First-principles data

* amorphous MoO₃, OH coverage 4.1 nm⁻² (native MoOx model), reaction O-H* + Ru(tmm)(CO)3 → O-Ru(CO)3(tmm·H)* (Ru(tmm)(CO)3 = tricarbonyl(trimethylenemethane)ruthenium) at a full inhibitor layer of ethanol (bound by EtOH + OH* → C2H5O* + H2O; 3.4 per nm²), 1.46 nm² surface unit cell, gas-phase pressure of 10 Pa: transition-state theory on HSE06-D3(BJ)//r²SCAN+rVV10 (remark: not checked against measurements; from a constrained structure, not a true saddle; one patch of a glass that a learned potential made; with estimated vibrations) Arrhenius Ea of the reaction from the adsorbed state at 250 °C 0.84 eV, log k (base 10, k in s⁻¹) for the surface reaction from the adsorbed state at 250 °C 5.1, log10 of the back-reaction rate constant in s⁻¹ at 250 °C 2.5, log10 of the one-way (forward) rate per site in s⁻¹ at 250 °C, with no reverse reaction -2.0